Computed values

Within r²SCAN+rVV10, Ag(111) in contact with TiSi-terminated Mn5Si3-structured Ti5Si3(10−11) is found to have a work of separation of 2.34 J/m², a work of adhesion (at most twice the metal's surface energy) of 2.34 J/m², a contact angle of 27 degrees and a spacing of 1.37 Å.
Within r²SCAN+rVV10, Sn(100) on Y2SiO5(001) (X2 oxyorthosilicate structure) is found to have a spacing of 2.40 Å.
Within r²SCAN+rVV10, I4/mmm Y2BiO2(001) on F-43m CdTe(110) (remark: this method failed a lab check: work of separation) is found to have a work of separation of 1.85 J/m².
TiZn2 deposited on 4H-SiC(000-1) was studied in r2SCAN, where its interface energy equals 1.24 J/m².
Within r²SCAN with HSE06 band edges, ZrO2 with a Nb3Si metal gate (remark: a learned potential made the glass; doubtful) is found to have a hole barrier of 3.971 eV.
Within r²SCAN+rVV10, monolayer HfS2 on CoSi2(110) is found to have a unrelaxed work of separation of 0.537 J/m², a spacing of 2.786 Å, a work function of the contact of 5.054 eV and a change of vacuum level on adding the sheet of 0.116 eV.
Within r²SCAN+rVV10 with HSE06 band edges, CuPd(110) in contact with BN(110) (zinc blende type) is found to have an electron barrier of 2.79 eV.
Within r²SCAN+rVV10, a phosphorene/TiNBr van der Waals heterostructure (remark: unreliable, as it has next to no gap) is found to have a binding energy of 14.29 meV/Å², a spacing of 3.484 Å and an interface dipole of -0.541 eV.